First-principles data

TaRuCo2 in P4/mmm, Ni_Ru, 1 out of 8
functional: DFT (PBEsol)
electronic density of states near the Fermi level (within about 0.4 eV): 1.043 states/eV per atom

SnGe in F-43m
functional: DFT (PBE)
electronic density of states near the Fermi level (within about 0.4 eV): 0.075 states/eV per atom